Computed values

Calculations on Fe substituting for Ni in CoPt4Ni4 [I4/mmm] (1 in 12) with r²SCAN yield a unit-cell edge length a of 7.974 Å, a lattice constant c of 3.694 Å, a mean dopant-site bond length (CN = 12) of 2.623 Å and a change in average atomic volume of 0.297 %. Calculations on a nanosheet of Bi2Sb2S3Te3 [P2/m, monoclinic] (3 layers) with rVV10 yield a CBM depth below vacuum of 5.12 eV. With PBEsol, we obtain for CaAu2In2 [I4/mmm] a cell volume per atom of 23.2 Å³/atom. With HSE06, we obtain for the TaIr2 (001) surface [I41/amd, tetragonal] (12.0 Å film) (remark: doubtful: it includes the strain energy of another functional's geometry) a surface energy of 3.46 J m-2. With r²SCAN, we obtain for Zr3AlO [Cmcm, orthorhombic] an incompressibility of 146 GPa. Calculations on the Ag4Cu (0001) surface [R-3m, rhombohedral] (11.4 Å film) with HSE06 yield an E_vac − EF of 4.42 eV. Calculations on MnAl2 [Fddd] with PBEsol yield a net spin moment of 0.33 μB/atom. Calculations on Ba2PdAu6Si [R-3m, rhombohedral] with SevenNet-l3i5 (machine-learned potential) yield a cell volume per atom of 24.9 Å³/atom. Calculations on the Ca2GaAl2 (010) surface [C2/m, monoclinic] (8.9 Å film) with HSE06 (remark: doubtful: it includes the strain energy of another functional's geometry) yield a surface energy of 0.91 J m-2. Calculations on the Ta4Rh5 (100) surface [I4/mmm, tetragonal] (16.8 Å film) with HISS yield a calculated electronic band gap of 0.00 eV. With r²SCAN, we obtain for Rh4Cu2Ag3 [Immm] a formation enthalpy of 0.23 eV per atom. With LDA, we obtain for the (10-10) surface of Ca3ZnAl3Sn2 [P-62m] (6.3 Å film) an average DOS within approximately ±0.2 eV of the Fermi level of 0.681 states/eV per atom. With PET-OMat-S (machine-learned potential), we obtain for Ta4NbGe [Amm2, orthorhombic] a cell volume per atom of 17.7 Å³/atom. With HSE06, we obtain for a Pb_Ge center in CaTiGeO5 [C2/c, monoclinic] (1 in 4) a calculated maximum gap around the Fermi energy of 3.608 eV and a calculated energy gap between occupied and unoccupied states of 3.608 eV. With PBEsol, we obtain for the Pd2Sn (10-10) surface [P-62m, hexagonal] (19.2 Å film) an average DOS within approximately ±0.2 eV of the Fermi level of 0.315 states/eV per atom. With optB88-vdW, we obtain for Au2HgO4 [I41/a, tetragonal] an electron effective mass of 0.33 m₀.